DFT results

interstitial O at the Σ5 (310)[001] symmetric tilt grain boundary in bcc Mo, GB coverage of one O atom per 0.31 nm², uniaxial strain along the GB normal at 0 K with no lateral strain, 52-site bicrystal supercell, shortest dimension 5.2 Å, 13 Å between GBs, zero strain at the solute-free bicrystal length, positive in tension; r2SCAN meta-GGA (remark: not fully relaxed; a rearranged structure's, as it has already given way in part); normal stress under 18% tensile strain 16.3 GPa; normal stress under 21% tensile strain 14.0 GPa